a-HfO$_{2}$ with a surface OH coverage of 6.7 per nm², reaction O-H* + Ru(chd)(CO)3 → O-Ru(CO)3(chd·H)* (Ru(chd)(CO)3 = tricarbonyl(1,3-cyclohexadiene)ruthenium), in-plane cell area 1.19 nm², pressure of the gas 10 Pa
functional: transition-state theory on r²SCAN+rVV10
remark: this method missed its lab check on sticking probabilities; a lower path may exist; one patch of a glass that a learned potential made; with estimated vibrations
log10(A / s⁻¹) for the reaction from the adsorbed state at 250 °C: 12.8
log10(k/s⁻¹) from the adsorbed state at 250 °C: -8.8

W (110), bare, reaction [CH3S]* + Mo(CO)6 → [CH3S]Mo(CO)5* + CO at a full inhibitor layer of methanethiol (bound by MeSH → CH3S* + ½ H2; 8.1 per nm²), less one molecule per cell,, in-plane cell area 1.48 nm², pressure of the gas 10 Pa
functional: transition-state theory on r²SCAN+rVV10
remark: not checked against measurements; a higher saddle may lie on the way; an unconfirmed saddle; the reference layer relaxed to a lower form; with estimated vibrations
log10(A / s⁻¹) for the reaction from the adsorbed state at 250 °C: 10.0

Ru (0001), bare, reaction [C4H7O2]* + HfCp(NMe2)3 → NMe2* + [C4H7O2]Hf(C5H5)(NMe2)2* (HfCp(NMe2)3 = (cyclopentadienyl)tris(dimethylamido)hafnium) at a full inhibitor layer of butanoic acid (bound by nPrCOOH → C4H7O2* + ½ H2; 6.3 per nm²), in-plane cell area 1.57 nm², pressure of the gas 10 Pa
functional: transition-state theory on r²SCAN+rVV10
remark: not checked against measurements; a surface atom is drawn up, over an unknown barrier; from a constrained structure, not a true saddle; with estimated vibrations
log10(A / s⁻¹) for the reaction from the adsorbed state at 250 °C: 8.4
log10(k/s⁻¹) from the adsorbed state at 250 °C: -107.0

a-Al$_{2}$O$_{3}$ with a surface OH coverage of 7.2 per nm², reaction O-H* + MoO2Cl2 → O-MoO2Cl* + HCl at a full inhibitor layer of phenol (bound by phenol + OH* → C6H5O* + H2O; 3.6 per nm²), in-plane cell area 1.11 nm², pressure of the gas 10 Pa
functional: transition-state theory on r²SCAN+rVV10
remark: not checked against measurements; an unconfirmed saddle; one patch of a glass that a learned potential made; the slab has a lower form; with estimated vibrations
log10(A / s⁻¹) for the reaction from the adsorbed state at 400 °C: 11.4
log10(k/s⁻¹) from the adsorbed state at 400 °C: 5.6

α-cristobalite SiO$_{2}$(101) surface with 4.9 OCH$_{3}$ groups per nm², reaction aniline → NHPh* + H* (by N-H scission, opening one of the surface's Si-O bonds), in-plane cell area 1.63 nm², pressure of the gas 10 Pa
functional: transition-state theory on r²SCAN+rVV10
remark: this method missed its lab check on sticking probabilities; with estimated vibrations
log10(A / s⁻¹) for the reaction from the adsorbed state at 250 °C: 10.5
log10(k/s⁻¹) from the adsorbed state at 250 °C: -10.0

a-Ta$_{2}$O$_{5}$ with a surface OH coverage of 4.7 per nm², reaction [C5H7O2]* + HfCl4 → Cl* + [C5H7O2]HfCl3* at a full inhibitor layer of acetylacetone (enol) (bound by Hacac + OH* → C5H7O2* + H2O; 3.1 per nm²), in-plane cell area 1.27 nm², pressure of the gas 10 Pa
functional: transition-state theory on r²SCAN+rVV10
remark: not checked against measurements; from a constrained structure, not a true saddle; one patch of a glass that a learned potential made; the slab has a lower form; the top may be a constrained point on the way into the layer; with estimated vibrations
log10(A / s⁻¹) for the reaction from the adsorbed state at 250 °C: 13.1
log10(k/s⁻¹) from the adsorbed state at 250 °C: 1.3

amorphous Si3N4 with 4.3 NH2 and 4.3 NH per nm², reaction N-H* + Ru(tmm)(CO)3 → N-Ru(CO)3(tmm·H)* (Ru(tmm)(CO)3 = tricarbonyl(trimethylenemethane)ruthenium) at a full inhibitor layer of acetic acid (bound by AcOH + NH2* → C2H3O2* + NH3; 4.3 per nm²), less one molecule per cell,, 1.16 nm² cell, gas at 10 Pa
functional: transition-state theory on r²SCAN+rVV10
remark: not checked against measurements; from a constrained structure, not a true saddle; its edge-sharing tetrahedra may be unusually reactive; one patch of a glass that a learned potential made; the slab has a lower form; the true top may be higher; with estimated vibrations
log10(A / s⁻¹) for the reaction from the adsorbed state at 250 °C: 13.2
log10(k/s⁻¹) from the adsorbed state at 250 °C: -0.7

Mo (110), bare, reaction MoOF4 → MoOF4* (between the inhibitors) at a full inhibitor layer of butanethiol (bound by BuSH → C4H9S* + ½ H2; 5.9 per nm²), less one molecule per cell,, in-plane cell area 1.54 nm², pressure of the gas 10 Pa
functional: transition-state theory on r²SCAN+rVV10
remark: not checked against measurements; from a constrained structure, not a true saddle; the adsorbed precursor is ionized, so this holds only at about one per cell; the inhibitors move aside, over an unknown barrier; the top may be a constrained point on the way into the layer; with estimated vibrations
log10(A / s⁻¹) for the reaction from the adsorbed state at 400 °C: 12.2
log10(k/s⁻¹) from the adsorbed state at 400 °C: 9.4

bare Cu(111), reaction RuO4 → RuO4* (between the inhibitors) at a full inhibitor layer of butylphosphonic acid (bound by BuPO3H2 → PC4H10O3* + ½ H2; 5.4 per nm²), less one molecule per cell,, 1.48 nm² cell, gas at 10 Pa
functional: transition-state theory on r²SCAN+rVV10
remark: not checked against measurements; from a constrained structure, not a true saddle; the adsorbed precursor is ionized, so this holds only at about one per cell; the inhibitors move aside, over an unknown barrier; the reference layer relaxed to a lower form; the top may be a constrained point on the way into the layer; with estimated vibrations
log10(A / s⁻¹) for the reaction from the adsorbed state at 250 °C: 12.1
log10(k/s⁻¹) from the adsorbed state at 250 °C: 7.0